Simulation summary

TiSSe [P3m1, no. 156], two-dimensional crystal, N = 2 layers
functional: r2SCAN+D3(BJ)
workfunction: 5.54 eV

(100) InPd2Lu2 surface [P4/mbm, no. 127], thickness t = 11.3 Å
functional: DFT (PBEsol)
workfunction: 3.42 eV

(10-10) Ti3GaBe2 surface [P-3m1, no. 164], thickness t = 3.7 Å
functional: r2SCAN meta-GGA
workfunction: 3.64 eV

(001) cubic scandium mononitride surface, thickness t = 13.4 Å
functional: DFT (PBEsol)
workfunction: 3.58 eV

titanium disilicide, slab cut parallel to the (001) plane, approx. thickness 9 Å, Ta instead of the outermost Ti
functional: DFT (PBE)
workfunction: 4.17 eV

GeSb2Se2Te2, neutral antimony vacancy (VSb) (next to 6 Te) in a sheet, supercell size: 28 atoms
functional: DFT (PBEsol)
remark: doubtful
workfunction: 5.59 eV

Pd2GeSi [Pmn21], (100) surface, 5.2 Å film
functional: r2SCAN meta-GGA
workfunction: 4.60 eV

ReMo2S5Se, two-dimensional crystal
functional: WC
remark: doubtful
workfunction: 4.43 eV